Computed values

α-cristobalite SiO2(101) surface with 4.9 single silanol groups per nm², band of the Si-O stretch of OH bonded to Si (one mode per cell) at the reacting site after the step O-H* + RuCp2 → O-Ru(C5H5)* + CpH, simulation cell of 1.6 nm²
functional: rev-vdW-DF2
remark: not checked against measurements; the product may have lower forms
infrared band strength per cell for out-of-plane polarisation: 43 km/mol